Simulation summary

a-SiO2 slab with 4.1 surface OH per nm², reaction C7H18NO2Si* + H* → C3H9N + C4H10O2Si* at a full inhibitor layer of (3-aminopropyl)triethoxysilane (bound by APTES + H* → SiC7H18NO2* + C2H6O; 1.4 per nm²), 1.45 nm² surface unit cell by HSE06-D3(BJ)//r2SCAN+rVV10 (remark: r2SCAN+rVV10 missed its lab check on layers' densities and losses; a higher saddle may lie on the way; one patch of a glass that a learned potential made; the saddle covers only part of the step; the slab has a lower form) → activation barrier 2.63 eV
chlorinated α-Al2O3(0001), with 5.1 terminal Cl and 5.1 bridging OH per nm², etch step *AlCl + *O + HF(g) + H2O(g) → *AlCl-F + *O-H + H2O(g) (HF splitting its H-F bond over AlCl and O, with H2O as the proton's relay), 1.37 nm² cell by rev-vdW-DF2//r2SCAN+rVV10 (remark: not checked against measurements; a barrierless path may exist; a higher saddle may lie on the way; the saddle covers only a later part of the step) → activation barrier (from the start of the path) 0.64 eV, transition-state energy (relative to the separated reactants) -0.97 eV, overall barrier (largest rise from any state to a later one, desorption included) 1.07 eV
H-passivated Si(001)-2×1, except at the reaction site, with a single subsurface Ge atom just below that site, reaction Si2H6(g) → SiH3* + SiH3* (dissociative adsorption) at the two atoms of one dimer (bare Si and bare Si), surface cell area 2.36 nm² by r2SCAN+rVV10 (remark: this method missed its lab check on barriers) → activation barrier (from the adsorbed state) 0.46 eV, transition-state energy (relative to the separated reactants) 0.01 eV, reverse barrier 2.68 eV, overall barrier (largest rise from any state to a later one) 0.46 eV
β-Si3N4(0001) with mixed OH/NH termination (6.0 and 6.0 groups per nm², respectively), reaction Mo(cht)(CO)3 → Mo(cht)(CO)2* + CO (Mo(cht)(CO)3 = tricarbonyl(cycloheptatriene)molybdenum), 1.50 nm² surface unit cell by HSE06-D3(BJ)//r2SCAN+rVV10 (remark: r2SCAN+rVV10 missed its lab check on barriers; a higher saddle may lie on the way; the slab has a lower form) → activation barrier (from the adsorbed state) 1.55 eV, transition-state energy (relative to the separated reactants) 0.72 eV
Si(111) with one H bonded to every outermost Si atom, etch step (*Si)2SiF2 + HF(g) + H2O(g) → (*Si)SiF3 + *SiH + H2O(g) (HF breaking the Si-Si back bond, with H2O as the proton's relay; once the site has reacted with 1 HF), surface unit cell of 1.15 nm² by ωB97M-V//r2SCAN+rVV10 (remark: r2SCAN+rVV10 missed its lab check on barriers; a lower path may exist) → activation barrier (from the adsorbed state) 1.61 eV, transition-state energy (relative to the separated reactants) 0.91 eV, reverse barrier (from the adsorbed products) 2.44 eV
bare (001) surface of monoclinic HfO2, etch step Br2(g) → Br (on 1 Hf and 1 O) + Br (on 2 Hf) (Br2 breaking its Br-Br bond), surface unit cell of 1.06 nm² by rev-vdW-DF2//r2SCAN+rVV10 (remark: not checked against measurements; a higher saddle may lie on the way; the saddle covers only a later part of the step; the surface is metastable, as it has a lower form) → activation barrier (from the adsorbed state) 0.59 eV, transition-state energy (relative to the separated reactants) -0.75 eV
monoclinic ZrO2(-111) ALD starting surface with 4.5 bridging hydroxyls (OH) per nm², reaction (O)2Zr(C5H5)(NMe2)* + H2O → (O)2Zr(C5H5)(OH)* + HNMe2 (co-reactant's ligand exchange; following O-H* + ZrCp(NMe2)3 → O-Zr(C5H5)(NMe2)2* + HNMe2 and then O-H* + O-Zr(C5H5)(NMe2)2* → (O)2Zr(C5H5)(NMe2)* + HNMe2; the grafted Zr is bonded to three O of the surface), surface cell area 1.33 nm² by RPBE//r2SCAN+rVV10 (remark: r2SCAN+rVV10 missed its lab check on barriers) → activation barrier (from the adsorbed state) 0.45 eV, transition-state energy (relative to the separated reactants) 0.00 eV, reverse barrier (from the adsorbed products) 1.30 eV, overall barrier (largest rise from any state to a later one, desorption included) 0.45 eV
clean TiN (100) facet, reaction [C2H5O]* + Ru(dmbd)(CO)3 → [C2H5O]Ru(dmbd)(CO)2* + CO (Ru(dmbd)(CO)3 = tricarbonyl(2,3-dimethylbutadiene)ruthenium) at a full inhibitor layer of ethanol (bound by EtOH → C2H5O* + ½ H2; 6.7 per nm²), less one molecule per cell,, 1.78 nm² surface unit cell by rev-vdW-DF2//r2SCAN+rVV10 (remark: not checked against measurements; a higher saddle may lie on the way; an unconfirmed saddle; its electronic state is in doubt) → activation barrier (from the adsorbed state) 2.89 eV
(100) germanium with a 2×1 dimer reconstruction and every dimer atom singly H-terminated, etch step (*Ge)GeF3 + H2O(g) → *GeH + GeF3(OH)(g) (H2O breaking the last Ge-Ge back bond; once the site has reacted with 2 HF), 1.28 nm² supercell by HSE06-D3(BJ)//r2SCAN+rVV10 (remark: r2SCAN+rVV10 missed its lab check on barriers) → activation barrier (from the adsorbed state) 2.33 eV, transition-state energy (relative to the separated reactants) 2.03 eV
bare (110) face of molybdenum, reaction Ru(EtCp)2 → Ru(EtCp)* + EtCp* (Ru(EtCp)2 = bis(ethylcyclopentadienyl)ruthenium), 1.12 nm² surface unit cell by RPBE//r2SCAN+rVV10 (remark: r2SCAN+rVV10 missed its lab check on barriers; a higher saddle may lie on the way; crowded by its periodic images; the adsorbed molecule has a nearly broken bond) → activation barrier (from the adsorbed state) 0.55 eV
bare (111) face of copper, reaction HfCp(NMe2)3 → C11H22HfN3* + H* (by C-H scission; HfCp(NMe2)3 = (cyclopentadienyl)tris(dimethylamido)hafnium) at a full inhibitor layer of CF3COOH (bound by CF3COOH → C2O2F3* + ½ H2; 6.1 per nm²), less one molecule per cell,, 1.48 nm² surface unit cell by optB88-vdW//r2SCAN+rVV10 (remark: not checked against measurements; an unconfirmed saddle; the adsorbed precursor is ionized, so this holds only at about one per cell; the inhibitors move aside, over an unknown barrier) → activation barrier (from the adsorbed state) 0.96 eV
clean AlN(10-10), reaction SiH4(g) → SiH3* + H* (dissociative adsorption; SiH3 goes to the Al atom and H to the N atom) at two top atoms that surface each other across a trough (bare Al and bare N), 1.23 nm² cell by rev-vdW-DF2//r2SCAN+rVV10 (remark: r2SCAN+rVV10 missed its lab check on barriers) → activation barrier (from the adsorbed state) 0.51 eV, transition-state energy (relative to the separated reactants) 0.04 eV, reverse barrier 1.50 eV
4H-SiC(0001) slab whose top-layer Si atoms are each capped with a single H, etch step (*C)3SiH + H(g) → (*C)2SiH2 + *C• (H• breaking the Si-C back bond, from the Si side), 0.98 nm² supercell by RPBE//r2SCAN+rVV10 (remark: r2SCAN+rVV10 missed its lab check on barriers; a lower path may exist; on the hexagonally stacked one of this polytype's two terraces; semilocal DFT tends to lower or remove radicals' barriers) → activation barrier (from the adsorbed state) 0.49 eV, transition-state energy (relative to the separated reactants) 0.57 eV, reverse barrier -0.02 eV, overall barrier (largest rise from any state to a later one) 0.60 eV
MgF2(110) surface, ligand transfer F* + BCl3 → Cl* + BFCl2, which hands Cl to a top Mg atom (originally bonded to 5 F), surface unit cell of 1.58 nm² by r2SCAN+rVV10 (remark: this method missed its lab check on barriers; no saddle was found; the ligand ends on another atom) → activation barrier (from the adsorbed state) 0.58 eV